First-principles data

Crystal; Symmetry; Method; Result
Al3Ag; #166; r2SCAN; "ε2^inter(3 eV) 11; ε2^inter(5 eV) 2.1"
Cu5Pd2Rh; #139; r2SCAN; "number of 4d electrons per rhodium atom in filled states 8.6; barycentre of the filled part of the Rh 4d band referenced to the Fermi energy -2.14 eV; number of 4d electrons per palladium atom in filled states 9.5; barycentre of the filled part of the Pd 4d band referenced to the Fermi energy -2.58 eV; number of 3d electrons per copper atom in filled states 9.8; barycentre of the filled part of the Cu 3d band referenced to the Fermi energy -2.32 eV"
CdTl4Br6; #128; r2SCAN+rVV10; "energy above the hull (EAH) 0.0 meV/atom; cohesion energy 2.78 eV per atom; ρ 6.87 g/cc; energy of formation including the spin-orbit interaction -0.929 eV per atom"
UBaCl6; #148; r2SCAN+U; average volume per atom 34 Å³/atom
MoWTe3Se; #156; r2SCAN+rVV10; "number of 5p electrons per tellurium atom in filled states 4.1; tellurium 5p band centre (filled states only, valence band top at zero) -3.27 eV; number of 4p electrons per selenium atom in filled states 4.2; selenium 4p band centre (filled states only, valence band top at zero) -3.84 eV"
V3Sc2Si4; #14; r2SCAN; net spin moment 0.0 μ_B/atom
GaCuBrCl3; #1; r2SCAN+rVV10; average volume per atom 25 Å³/atom
CrY4OS6; #31; r2SCAN; ρ 4.39 g/cc
Mn2RhPt; I4/mmm; r2SCAN; magnitude of the Mn spin magnetic moment with spin-orbit coupling 3.89 Bohr magnetons
Ru2La3B2N3; #139; r2SCAN; "ε2^inter(3 eV) 9.8; ε2^inter(5 eV) 6.1"
Cu3Au4Al2; C2/m; r2SCAN; average volume per atom 15 Å³/atom
Rh5BaP2; #71; r2SCAN; average volume per atom 16 Å³/atom